Task: estimate the HSE06 hybrid DFT result for interstitial O near the interface of SiO$_2$ on Si$_{0.5}$Ge$_{0.5}$(001) strained to Si (0.8 Å into Si$_{0.5}$Ge$_{0.5}$ from interface 2, Si coordination 2 (charge 0) and 2 (charge -2)) (remark: one site in one model; one charge is only metastable; its rebonding leaves an atom further out short of a bond; not converged with the cell's size; its depth differs with its charge; this method missed its lab check; includes rebonding).
Answer: vertical charge transition level above the Si$_{0.5}$Ge$_{0.5}$ VBM (charge -1 → 0) 0.29 eV, reorganization energy in the final charge state, q = -1 → 0 2.26 eV and mass-weighted structural difference between the equilibrium geometries in charge states 0 and -1 11.7 amu^½ Å